{"formula": "Nb3Mo3CoAl", "sg": "R3", "case": "Au substituting for Co, 1 in 4", "xc": "PBEsol+DMFT", "largest long-lived d-shell local moment in the paramagnetic state [μ_B]": 0.594, "max. instantaneous d moment [μ_B]": 1.779}
{"formula": "ZnLiCl3", "case": "neutral vacancy on the Cl sublattice (2-fold site) in a sheet, cell size N_atoms = 40", "xc": "DFT-PBEsol", "ionization potential (IP) [eV]": 5.8}
{"formula": "TiLiSi2O6", "sg": "C2/c, monoclinic", "case": "(001) facet, 9.9 Å thick film", "xc": "DFT-PBEsol", "maximum atom-resolved spin moment [μ_B]": 0.000}
{"formula": "HfPd4Al3", "sg": "R-3m", "case": "Zr substituting for Hf, 1 in 4", "xc": "DFT (r2SCAN)", "DOS within ~0.4 eV of E_F [states/eV per atom]": 0.446}
{"formula": "Mo5VTi2", "sg": "I4/mmm, tetragonal", "case": "neutral Ti antisite on the Mo site (next to 8 Mo), 32-atom supercell, elemental reference states", "xc": "optB88-vdW", "remark": "doubtful: it includes the strain energy of another functional's geometry", "E_form [eV]": 0.2}
{"formula": "Sn2Ti2Sc2N", "sg": "I4/mmm, tetragonal", "case": "(001) facet, 7.4 Å thick film", "xc": "PBEsol+DMFT", "largest long-lived d-shell local moment in the paramagnetic state [μ_B]": 0.302, "max. instantaneous d moment [μ_B]": 1.611, "quasiparticle mass enhancement": 1.232}
{"formula": "HgCsBrI2", "sg": "P21/m, monoclinic", "case": "(010) facet, 10.1 Å thick film", "xc": "HISS", "remark": "doubtful: it includes the strain energy of another functional's geometry", "surface formation energy [J m⁻²]": 0.1}
{"formula": "SnRhLa", "sg": "P-62m, hexagonal", "case": "(10-10) facet, 19.3 Å thick film", "xc": "N12", "work function [eV]": 2.4}
{"formula": "Nb5Te", "sg": "Cmmm, orthorhombic", "case": "(010) facet, 6.9 Å thick film", "xc": "DFT-PBEsol", "DOS within ~0.2 eV of E_F [states/eV per atom]": 1.393}
{"formula": "Cu2MnV6Ti6", "sg": "Fmmm, orthorhombic", "xc": "DFT-PBEsol", "DOS within ~0.4 eV of E_F [states/eV per atom]": 1.188, "isotropic shear modulus μ (Hill approximation) [GPa]": 51.25, "isotropic Young's modulus in the Voigt–Reuss–Hill (VRH) scheme [GPa]": 139.0, "frequency of the highest optical mode at Γ in the computed cell [cm⁻¹]": 283.7, "mixing energy relative to Ti2V2Mn and Ti2V2Cu in the I4/mmm structure [meV atom⁻¹]": -0.649, "Voigt-Reuss-Hill Poisson ratio ν_VRH": 0.356}
{"formula": "GaPtRh2Sc4", "sg": "R-3m, rhombohedral", "xc": "r2SCAN+SOC", "DOS within ~0.4 eV of E_F [states/eV per atom]": 0.499}
{"formula": "Sr5N2Se2", "sg": "C2/m", "case": "(110) surface, 9.2 Å film", "xc": "hybrid DFT (HSE06)", "surface formation energy [J m⁻²]": 0.5}
{"formula": "GdMg3", "sg": "Fm-3m, cubic", "case": "(110) facet, 7.7 Å thick film", "xc": "TASK", "remark": "not the ground state", "magnetization M [μB per atom]": 2.1}
{"formula": "Bi5SbSe3Te6", "sg": "Cm", "xc": "PET-OMAD-S+D3(BJ) (machine-learned potential)", "atomic volume [A^3/atom]": 30}
{"formula": "zinc-blende CdS", "sg": "F-43m", "case": "Sr substituting for Cd, 1 in 16", "measured": "undoped CdS (sphalerite, F-43m): band gap = 2.42 eV (298 K)", "xc": "EV93", "calculated maximum gap around the Fermi energy [eV]": 1.996, "calculated energy gap between occupied and unoccupied states [eV]": 1.996}
{"formula": "ZrCoZn", "sg": "P-62m", "case": "(10-10) surface, 5.9 Å film", "xc": "hybrid DFT (HSE06)", "remark": "doubtful: it includes the strain energy of another functional's geometry", "surface formation energy [J m⁻²]": 2.0}
{"formula": "V2Nb2C3", "sg": "R3m, rhombohedral", "case": "Mn substituting for Nb (6-fold site), 1 of 8 replaced", "xc": "DFT (r2SCAN)", "unit-cell parameter a [Å]": 3.034, "lattice parameter c [Å]": 28.88, "average nearest-neighbor distance at the 6-coordinate dopant site [Å]": 2.137, "per-atom volume change ΔV/V_0 [%]": -1.750}
{"formula": "ZrBa2Li2S5", "sg": "C2/m, monoclinic", "case": "(010) facet, 4.0 Å thick film", "xc": "DFT (r2SCAN)", "CBM depth below vacuum [eV]": 2.6}
{"formula": "CaMg4Rh", "sg": "Pmma", "case": "Ag substituting for Mg (6-fold site), 1 in 16", "xc": "DFT (r2SCAN)", "unit-cell parameter a [Å]": 8.676, "lattice constant b [Å]": 4.155, "lattice parameter c [Å]": 7.551, "average nearest-neighbor distance at the 2-coordinate dopant site [Å]": 2.764, "per-atom volume change ΔV/V_0 [%]": -1.418}
{"formula": "anticotunnite dilithium sulfide", "case": "neutral vacancy on the Li sublattice (4-fold site), cell size N_atoms = 48", "xc": "DFT (r2SCAN)", "mean outward relaxation of the nearest neighbours around the defect [Å]": 0.073, "maximum host-atom displacement [Å]": 0.303}
{"formula": "Zr4MoIn3", "sg": "P4/mmm", "xc": "r2SCAN+SOC", "DOS within ~0.4 eV of E_F [states/eV per atom]": 0.606}
{"formula": "HfAuAg", "case": "(110) film, about 8 Å thick, with Hg for the outermost Ag", "xc": "DFT (r2SCAN)", "DOS within ~0.2 eV of E_F [states/eV per atom]": 0.636}
{"formula": "Pt4Y2Ge3Si", "sg": "P-4m2, tetragonal", "case": "neutral interstitial Ge, 30-atom supercell, elemental reference states", "xc": "DFT-PBEsol", "E_form [eV]": 2.5}
{"formula": "Ti4N3", "sg": "I4/mmm, tetragonal", "xc": "DFT (LDA)", "DOS within ~0.2 eV of E_F [states/eV per atom]": 0.554}